First-principles data

Crystal; System; Method; Remark; ¹⁷O QCC (C_Q) [MHz]; η_Q
amorphous InGaZnO4 with a low mass density of 5.24 g cm⁻³; "O atom (bonded to 1 In, 2 Ga and 1 Zn; 3.80 Å from the defect) at an O vacancy holding one H (charge -1; as H on metal; the missing O was bonded to 1 Ga and 2 Zn; nearest metals Zn at 1.3 Å, Zn at 1.6 Å, Ga at 1.7 Å, In at 3.1 Å and Zn at 3.5 Å)"; r2SCAN meta-GGA; "such values missed their lab check; a learned potential made the glass; metals trap two of the electrons, and in HSE06 such forms are almost never as stable as charge +1"; -1.84; 0.46